Formula  System  Method  Remark  XPS chemical shift of Ga 2p3/2 from the substrate component [eV]
OH-terminated β-Ga2O3(010) with 5.8 terminal and 5.8 bridging hydroxyls per nm²  surface Ga atom (bonded to 4 O, and to O of the adsorbate; 1.9 Å below the adsorbate-free surface's top heavy atom) beside the adsorbed product of the step OH* + MeSO3H → O3SMe* + H2O, coverage = 0.73/nm2  PBEsol ΔSCF on r2SCAN+rVV10 geometries  its lab check passed, but had no case like this; the product may have lower forms  0.50